Compound	Space group	System	Method	Remark	Surface energy σ [J m-2]	lab value
MnVO4	Cmmm	(100) surface, 12.7 Å film	PBE	-	0.5	-
Ga3AlPAs3	Cm, no. 8	(010) facet, 9.9 Å thick	rSCAN	doubtful: it includes the strain energy of another functional's geometry	0.8	-
SiO2	Pna21	(010) surface, 7.1 Å film	SevenNet-l3i5 (machine-learned potential)	-	1.9	SiO2 (phase not stated): mean surface energy 0.2577 J/m² (powder, filler surface in air, sum of dispersion and polar components, gravimetric wetting measurement)
rock-salt SnSe	Fm-3m	(110) surface, 19.2 Å film	PBE	doubtful: it includes the strain energy of another functional's geometry	0.3	-
Na2PS3	C2/m, no. 12	(110) facet, 16.7 Å thick	PBEsol	-	0.2	-
orthorhombic perovskite MgGeO3	-	(100) facet, 10.3 Å thick	PBEsol	-	1.5	-
CoPd	P-6m2, no. 187	(11-20) facet, 5.3 Å thick	MEAM (force field)	-	2.0	-
Ge2N2O	Cmc21	(010) surface, 5.8 Å film	PBEsol	-	1.6	-
CuIn2PS2	I-4m2, no. 119	(100) facet, 6.0 Å thick	PBEsol	-	0.7	-
MoRuAl4	Cmmm	(100) surface, 9.1 Å film	vdW-DF-cx	doubtful: it includes the strain energy of another functional's geometry	2.0	-
MoGeSi	I4mm	(100) surface, 4.9 Å film	PBE	-	2.1	-
6R-CaSi2	R-3m	(11-20) surface, 9.7 Å film	r²SCAN	doubtful: it includes the strain energy of another functional's geometry	1.0	-
Ti2PBr	P-6m2, no. 187	(11-20) facet, 10.0 Å thick	PBE	-	0.9	-
Mg2Cd3SeTe4	Cm	(010) surface, 6.9 Å film	PBE	-	0.3	-
TaNbCS	Imm2	(010) surface, 9.5 Å film	PBEsol	-	2.6	-
RhGe	Pnma	(001) surface, 9.7 Å film	vdW-DF-cx	doubtful: it includes the strain energy of another functional's geometry	1.9	-
Ti2SiGe	C2/m, no. 12	(100) facet, 8.7 Å thick	SCAN	doubtful: it includes the strain energy of another functional's geometry	1.2	-
WMoGe2Si2	Cm, no. 8	(010) facet, 6.6 Å thick	PBE	-	2.3	-
HfReS2Te2	Imm2, no. 44	(110) facet, 5.3 Å thick	PBE	-	0.4	-
pyrite-type MgTe2	Pa-3	(111) surface, 4.1 Å film	PBE+D3(BJ)	doubtful: it includes the strain energy of another functional's geometry	1.0	-
AuAg	R-3m, no. 166	(10-10) facet, 4.2 Å thick	PBEsol	doubtful: it includes the strain energy of another functional's geometry	1.4	-
Al2AsSb	P-4m2, no. 115	(100) facet, 14.8 Å thick	PBE	-	0.6	-
AgAu2	Immm, no. 71	(010) facet, 6.1 Å thick	PBEsol	-	1.2	-
MoAl5	P6322, no. 182	(10-10) facet, 8.5 Å thick	MACE-MPA-0 (machine-learned potential)	-	1.9	-